Computed values

Calculations on an YRhAu₂(100) slab (I4̄m2) (12.5 Å thick film) with LDA yield a work function φ of 4.2 eV.